DFT results

crystal  symmetry  theory  result
orthorhombic Ni$_{14}$IrGe  Amm2  r2SCAN  cell volume per atom 11.0 Å3/atom
triclinic CaGa$_{2}$(SeO$_{3}$)$_{4}$  P$\bar{1}$  r²SCAN shifted to the HSE06 gap  refractive index at 589 nm for light polarized at 23° to b 1.84; refractive index at 589 nm at 18° to the c axis 1.94; refractive index at 589 nm for light polarized at 7° to a 1.97